Within HSE06, O_i in gallium(III) nitride (in the q = -2 charge state) is found to have a d(O–Ga) for the 3 closest Ga atoms of 1.88 Å, an O–Ga bond-stretching force constant (3 nearest Ga neighbours) of 9.4 eV/Å², a d(O–N) for the 3 closest N atoms of 2.36 Å, an O–N bond-stretching force constant (3 nearest N neighbours) of 8.2 eV/Å², an interatomic distance r between O and its 4th–6th closest N atoms of 2.49 Å and an O–N stretching force constant for the 4th to 6th nearest N atoms of 6.3 eV/Å².
Within PBEsol, beta-gallia (threefold-coordinated O site with two tetrahedral Ga neighbors) is found to have a d(O–Ga) for the 2 closest Ga atoms of 1.84 Å, an O–Ga bond-stretching force constant (2 nearest Ga neighbours) of 12.2 eV/Å², a distance between O and its 3rd closest Ga neighbor of 1.94 Å and an O–Ga stretching force constant for the 3rd nearest Ga atom of 5.6 eV/Å².